{"formula": "substitutional Ti on the Ir site at the Σ3 (111)[1-10] symmetric tilt grain boundary of CsCl-type IrAl", "case": "one solute atom per 0.62 nm²", "xc": "DFT-r2SCAN", "remark": "not checked against measurements", "E_seg at the most stable segregation site, relative to a substitutional site in bulk IrAl (negative if bound) [eV]": -0.95}